Calculated properties

| Crystal | Symmetry | System | Functional | Result |
|---|---|---|---|---|
| zinc-blende CdS | - | ruthenium interstitial ($\mathrm{Ru_{i}}$) | DFT-r2SCAN | closest ruthenium–sulfur distance, charge state +3 2.42 Å; closest ruthenium–sulfur distance, charge state +2 2.42 Å; closest ruthenium–sulfur distance, charge state +1 2.51 Å; closest ruthenium–sulfur distance, charge state 0 2.29 Å |
| 1T-HfS2 | P-3m1 | Ru on Hf's site | DFT-HSE06 | closest ruthenium–sulfur distance, charge state 0 2.37 Å; off-center displacement of Ru (charge state 0) 0.03 Å; closest ruthenium–sulfur distance, charge state -1 2.44 Å; off-center displacement of Ru (charge state -1) 0.01 Å; closest ruthenium–sulfur distance, charge state -2 2.45 Å; off-center displacement of Ru (charge state -2) 0.16 Å |
| 2H-MoS2 | P63/mmc | interstitial Ru | r2SCAN+rVV10 | closest ruthenium–sulfur distance, charge state +2 2.38 Å |
| 2H-WS2 | P63/mmc | Ru on W's site | DD-RSH-CAM | closest ruthenium–sulfur distance, charge state +1 2.34 Å; off-center displacement of Ru (charge state +1) 0.14 Å; closest ruthenium–sulfur distance, charge state 0 2.31 Å; off-center displacement of Ru (charge state 0) 0.28 Å; closest ruthenium–sulfur distance, charge state -1 2.28 Å; off-center displacement of Ru (charge state -1) 0.37 Å |